Simulation summary

W₂MoSi₆ (001) surface in C2/m, No. 12, 13.4-Å-thick slab by PBE => density of states within about 0.2 eV of the Fermi level 0.422 states/eV per atom
AgNiCuAl (110) surface in P4mm, No. 99, 4.1-Å-thick slab by PBE (remark: doubtful: it includes the strain energy of another functional's geometry) => surface energy 1.41 J/m²
Zn2SSe in P3m1 by BLYP+D3 => computed smallest direct gap 2.001 eV
GeSiN₂O in P2₁, No. 4, neutral N vacancy defect (next to 1 Ge and 2 Si), pure-element reservoirs, 30-atom supercell by SevenNet-0 (machine-learned potential) => formation energy 3.96 eV
dhcp La (0001) surface in P6₃/mmc, No. 194, 9.1-Å-thick slab by AM05 => work function 2.26 eV [expt.: La (α, hexagonal, P63/mmc): work function = 3.5 eV]
monoclinic Cr₃Se₄ (110) surface, 3.5-Å-thick slab by RPBE => work function 4.77 eV
Ta in Im-3m by PW91 => density of states within about 0.4 eV of the Fermi level 1.317 states/eV per atom
Na₂SO₄-V (010) surface, 9.8-Å-thick slab by PET-MAD-S 1.6 (machine-learned potential) => surface energy 0.48 J/m²